Computed values

* AgTbCeS4 (Imma): HSE06 (remark: 4f levels left out) calculated min. direct gap 2.05 eV
* NpY2K3Te6 (C2/m): HSE06 calculated min. direct gap 2.20 eV
* Ba3(BO3)2 (R-3c): GW (G0W0@r2SCAN) calculated min. direct gap 6.92 eV, QP weight at the VBM 0.78, QP weight at the CBM 0.86, calculated band gap including spin-orbit coupling 6.89 eV, calculated smallest direct gap including spin–orbit coupling (SOC) 6.92 eV
* Np2NaK3O9 (P-3m1): HSE06 calculated min. direct gap 2.83 eV, calculated band gap including spin-orbit coupling 2.21 eV, calculated smallest direct gap including spin–orbit coupling (SOC) 2.21 eV
* Al3AcEuO7 (P2_1): HSE06 calculated min. direct gap 1.97 eV
* W2Cs3Cl9 (P6_3/mmc): HSE06 calculated min. direct gap 3.24 eV
* CdTlRbF4 (I4mm): HSE06 calculated min. direct gap 5.39 eV, calculated band gap including spin-orbit coupling 5.16 eV, calculated smallest direct gap including spin–orbit coupling (SOC) 5.16 eV
* MnFr2S2 (Ibam): HSE06 calculated min. direct gap 3.11 eV, calculated band gap including spin-orbit coupling 2.93 eV
* LiTeF5 (Cc): r2SCAN calculated min. direct gap 6.25 eV, calculated band gap including spin-orbit coupling 6.01 eV
* HoLiNa2Cl6 (R3): r2SCAN+rVV10 (remark: 4f levels left out) calculated min. direct gap 6.05 eV
* Cr2CoRbO8 (P-1): HSE06 calculated min. direct gap 3.15 eV, calculated band gap including spin-orbit coupling 3.04 eV
* Sn2Sr3Li4N6 (C2/m): HSE06 calculated min. direct gap 2.51 eV, calculated band gap including spin-orbit coupling 2.51 eV, calculated smallest direct gap including spin–orbit coupling (SOC) 2.51 eV
* Cs3Bi2ScS6 (C2/m): HSE06 calculated min. direct gap 2.50 eV, calculated band gap including spin-orbit coupling 1.95 eV, calculated smallest direct gap including spin–orbit coupling (SOC) 1.97 eV
* TlAs4F13 (I-4): HSE06 calculated min. direct gap 7.04 eV, calculated band gap including spin-orbit coupling 6.58 eV, calculated smallest direct gap including spin–orbit coupling (SOC) 6.78 eV
* Cs3Cd2SnF9 (P-3m1): HSE06 calculated min. direct gap 4.58 eV, calculated band gap including spin-orbit coupling 3.68 eV, calculated smallest direct gap including spin–orbit coupling (SOC) 4.57 eV
* C7H4ClFO (P2_1/c): r2SCAN+rVV10 calculated min. direct gap 3.39 eV
* C13H20O7 (P21): HSE06 calculated min. direct gap 6.24 eV, calculated band gap including spin-orbit coupling 6.21 eV
* Np2LaLi3S6 (C2/m): HSE06 calculated min. direct gap 1.74 eV
* Nb5O12F (Pmma): HSE06 calculated min. direct gap 3.81 eV, calculated band gap including spin-orbit coupling 3.10 eV
* Ce5Gd2O13 (R3m): HSE06 calculated min. direct gap 2.85 eV
* Sn2InLiCl6 (R3): HSE06 calculated min. direct gap 3.14 eV, calculated band gap including spin-orbit coupling 3.01 eV, calculated smallest direct gap including spin–orbit coupling (SOC) 3.05 eV
* ReSr2LiN4 (P2_1/m): HSE06 calculated min. direct gap 2.86 eV, calculated band gap including spin-orbit coupling 2.87 eV, calculated smallest direct gap including spin–orbit coupling (SOC) 2.87 eV
* PaK5Se5 (C2/m): HSE06 calculated min. direct gap 2.67 eV, calculated band gap including spin-orbit coupling 2.38 eV, calculated smallest direct gap including spin–orbit coupling (SOC) 2.38 eV
* CaSb3F15 (P212121): r2SCAN calculated min. direct gap 4.96 eV, calculated band gap including spin-orbit coupling 4.96 eV